Computed values

Ga dangling bond (backed by three N) with the Ga replaced by Ge, near the interface of SiO<sub>2</sub> on the polar faces of Al<sub>0.25</sub>Ga<sub>0.75</sub>N, site in Al<sub>0.25</sub>Ga<sub>0.75</sub>N, distance to interface 1 = 0.5 Å, Al<sub>0.25</sub>Ga<sub>0.75</sub>N(0001) metal face next to SiO<sub>2</sub> | DFT-HSE06 (remark: one site in one model; the defect moves or rebonds away from this site; includes a wider rearrangement of the stack; this method missed its lab check) | E(+2/+1) − E<sub>V</sub>, with E<sub>V</sub> of Al<sub>0.25</sub>Ga<sub>0.75</sub>N: 1.99 eV
H_i near the Al<sub>2</sub>O<sub>3</sub>/Al<sub>0.25</sub>Ga<sub>0.75</sub>N(0001) interface, interface 2: amorphous Al<sub>2</sub>O<sub>3</sub> on the (000-1) N-terminated face of Al<sub>0.25</sub>Ga<sub>0.75</sub>N, site 4.6 Å into the Al<sub>2</sub>O<sub>3</sub>, bonded to 1 O at q = +1, to 1 Al at q = -1 | TASK (remark: one site in one model; a metastable level in HSE06; the same calculation in HSE06 missed its lab check) | E(0/-1) − E<sub>V</sub>, with E<sub>V</sub> of Al<sub>0.25</sub>Ga<sub>0.75</sub>N: 0.76 eV